Y$_3$Co$_3$In (Cmcm), neutral antisite Co on the In sublattice (CoIn), 42-atom cell, from the pure elements / r²SCAN+rVV10 (remark: doubtful: it includes the strain energy of another functional's geometry) / ΔE$_f$ 0.73 eV
Ga$_4$Al$_2$P$_3$Sb$_3$ (Pm), neutral P vacancy (VP) (site 1 of 3), 24-atom cell, from the pure elements / SCAN+rVV10 (remark: doubtful: it includes the strain energy of another functional's geometry) / ΔE$_f$ 3.25 eV
Ca$_4$Mg (Cc), neutral interstitial N atom (N$_{\mathrm{i}}$), 30-atom cell, Ca-rich / HSE06 (remark: doubtful: it includes the strain energy of another functional's geometry) / ΔE$_f$ -1.81 eV
CdZnSSe (R3m), neutral S vacancy (site 3 of 4), 48-atom cell, from the pure elements / HSE06 (remark: doubtful: it includes the strain energy of another functional's geometry) / ΔE$_f$ 2.58 eV